First-principles data

- BiRhF6 (space group R-3), Sb replacing Bi, 1 out of 4: DFT-r2SCAN cell length a 5.238 angstrom, cell parameter along the c axis 14.86 angstrom, ⟨d⟩ from the doped site to its 6 NNs 2.196 angstrom, ΔV_atom/V_atom -0.302 %
- W3VS7Se (space group P3m1), Te replacing Se, 1 out of 4: r2SCAN+D3(BJ) cell length a 3.191 angstrom, cell parameter along the c axis 24.83 angstrom, ⟨d⟩ from the doped site to its 3 NNs 2.698 angstrom, ΔV_atom/V_atom 0.803 %